Task: estimate the HSE06 result for a Ti3Sb(101) slab (space group I4/mcm) (thickness t = 7.0 Å).
Answer: work function 3.59 eV

Task: estimate the r2SCAN result for a NiCo3SiGe(100) slab (space group Pmn2_1) (thickness t = 3.7 Å).
Answer: work function 4.53 eV

Q: What does HSE03 give for a GaNiV(11-20) slab (space group P-6m2) (thickness t = 4.1 Å)?
A: The work function is 4.68 eV.

Task: estimate the PBEsol result for a (001)-oriented slab of BiPdMg4 (with a thickness of about 10 Å, orientation given in the ordered crystal's own axes).
Answer: work function 3.73 eV

Task: estimate the AM05 result for a (111) film of NbW (about 7 Å thick, with Mo for the outermost Nb).
Answer: work function 3.69 eV

Q: What does r2SCAN give for a CoRuZrHf(110) slab (space group F-43m) (thickness t = 9.0 Å)?
A: The work function is 4.13 eV.

Q: What does BLYP give for an AlCr5(101) slab (space group P4/mmm) (thickness t = 10.9 Å) (remark: doubtful)?
A: The work function is 3.13 eV.

Task: estimate the rev-vdW-DF2 result for a 2D form of Ta4Co2PdSe12 (space group C2/m) (thickness of 2 layers).
Answer: work function 5.28 eV

Q: What does HSE12s give for an Ag5Au6Ge(010) slab (space group C2/m) (thickness t = 4.3 Å)?
A: The work function is 4.44 eV.

Task: estimate the SG4 result for a (110) film of Hf2Pt2GaBi (about 9 Å thick, with As for the outermost Bi).
Answer: work function 4.02 eV

Task: estimate the HISS result for a beta-Cu4Ti(100) slab (thickness t = 8.9 Å).
Answer: work function 4.18 eV

Task: estimate the PBEsol+SOC result for the (10-10) surface of CrFe3Sb4 (space group P-3m1) (3.4 Å film).
Answer: work function 4.66 eV

Task: estimate the HSE06 result for a Bi3Ni(010) slab (space group Pnma) (thickness t = 10.2 Å).
Answer: work function 4.16 eV

Task: estimate the r2SCAN result for an Al4Mo(001) slab (space group I4/m) (thickness t = 10.5 Å).
Answer: work function 4.47 eV

Task: estimate the r²SCAN+SOC result for an AlGaPdLa(11-20) slab (space group R3m) (thickness t = 6.4 Å).
Answer: work function 3.84 eV

Task: estimate the HSE12s result for a (001)-oriented slab of Zn4Au2Zr3 (~14 Å thick ({10-11} of the parent hexagonal lattice)).
Answer: work function 4.20 eV

Task: estimate the r2SCAN result for a (10-10)-oriented slab of AgHf6Sb2 (thickness: approx. 13 Å, indexing: ordered cell, substitution: Ti for outermost Hf).
Answer: work function 3.77 eV

Task: estimate the PBEsol result for an AuPt2(110) slab (space group I4/mmm) (thickness t = 9.9 Å).
Answer: work function 5.69 eV

Q: What does HSE06 give for the (100) surface of HfPd2Si2 (space group I4/mmm) (5.8 Å film)?
A: The work function is 4.59 eV.

Task: estimate the r2SCAN result for a (110) film of HfPd2In (about 10 Å thick, with Mg for the outermost In).
Answer: work function 4.13 eV

Q: What does LDA give for a nickel bismuthide(100) slab (space group Cmcm) (thickness t = 7.4 Å)?
A: The work function is 4.47 eV.

Q: What does PBEsol give for the (110) surface of RhPtPd2Ga2 (space group Pmc21) (3.6 Å film)?
A: The work function is 4.85 eV.

Task: estimate the r2SCAN result for a CuNiScMg(110) slab (space group F-43m) (thickness t = 6.6 Å).
Answer: work function 3.78 eV

Task: estimate the PBEsol result for a (110) film of RhPt4 (about 9 Å thick ({210} on the underlying cubic axes), with Ni for the outermost Pt).
Answer: work function 5.08 eV

Task: estimate the r2SCAN result for the (001) surface of Ti2NbSn (space group Cmcm) (4.7 Å film) (remark: doubtful: the cells may differ in a second way, such as a distortion that only some of them made, so their differences needn't come from the stated change).
Answer: work function 4.37 eV

Task: estimate the TM result for an Al3Ag4(001) slab (space group I4/mmm) (thickness t = 13.9 Å).
Answer: work function 4.66 eV

Task: estimate the HSE03 result for a BiNbZr2(110) slab (space group P4/mmm) (thickness t = 10.4 Å).
Answer: work function 4.09 eV

Q: What does optB88-vdW give for an In2RhLa(001) slab (space group Cmcm) (thickness t = 15.8 Å)?
A: The work function is 4.10 eV.

Q: What does SG4 give for Te-site Cl in a sheet of Sc2PTe2 (doped with 7.14% chlorine)?
A: The work function is 5.33 eV.

Q: What does PBEsol give for a ZnAgZr4(110) slab (space group P4/mmm) (thickness t = 4.6 Å)?
A: The work function is 4.03 eV.

Task: estimate the rMS-RPBEl result for a CsCl-type CdLu(110) slab (thickness t = 15.3 Å).
Answer: work function 3.66 eV

Q: What does optB88-vdW give for a L12 AgPt3(311) slab (thickness t = 4.8 Å)?
A: The work function is 5.42 eV.